compound & case & theory & remark & ⁶⁷Zn quadrupole coupling constant (C_Q) [MHz] \\
\hline
amorphous phase of InGaZnO$_4$ (3 K/ps quench) & Zn atom (bonded to 4 O; 2.04 Å from the defect) at an O vacancy (charge 0; the missing O was bonded to 2 In and 1 Zn; nearest metals In at 1.8 Å, In at 1.9 Å, Zn at 2.0 Å, Ga at 3.0 Å and Zn at 3.4 Å) & HSE06 on r2SCAN geometries & such values missed their lab check; a learned potential made the glass & 28.1 \\